DFT results

- Pb2RuBiO6 [P21/c, No. 14]: vdW-DF2 (remark: not the ground state; doubtful: it includes the strain energy of another functional's geometry) E_form -1.29 eV atom⁻¹
- TiMo7N8 [P-6m2, No. 187]: PET-OMat-S (machine-learned potential) E_form -0.63 eV atom⁻¹
- HfTaSnSe6 [Cm]: r2SCAN+D3(BJ) E_form -0.94 eV atom⁻¹
- CsK2Br3 [Immm, No. 71]: r2SCAN+D4 E_form -2.11 eV atom⁻¹